Simulation summary

We ran HSE06 on F in an interstitial position complexed with the Si vacancy in 4H-SiC (4H polytype, charge -1, spin 1, on the hexagonal site of Si, about Cs symmetry, nucleus: F with 1 C at 1.43 Å, part of the defect, 2.41 Å from the atom with the most spin) (remark: in a test radical the isotropic part was over 25% off the all-electron value) and found that its Fermi contact hyperfine constant for ¹⁹F is -83.6 MHz and its b(¹⁹F) in A∥ = a + 2b is -30.7 MHz.